Simulation summary

- CrGa3Ge2Y3 in #189: r²SCAN V/N 19.9 Å³/atom
- Co2Sc3Si4 in #12: r²SCAN real part of the dielectric function at 633 nm 4.1, imaginary part of the dielectric constant at a wavelength of 633 nm 18
- CsInI4 in P21/c: r²SCAN+rVV10 VB1–VB2 splitting 0.00 eV
- LaAlTe3 in C2/m: r²SCAN+rVV10 electron DOS mass m_de 0.85 m₀, N_C (300 K) 2e+19 per cm³, CB1–CB2 separation 0.27 eV, m_h* 0.60 m₀, density-of-states mass m_d* for holes 0.62 m₀, valence band effective density of states N_v at room temperature 1.2e+19 per cm³